Calculated properties

| Compound | Symmetry | Case | Functional | Remark | Effective activation energy at 300 °C of diffusion by the Co antisite-vacancy pair, formation plus migration [eV] |
|---|---|---|---|---|---|
| CoSi2 | Fm-3m | 0.2 at.% excess Si | r2SCAN + dilute-defect thermodynamics | this method missed its lab check on diffusion in compounds; a lower path may exist | 6.92 |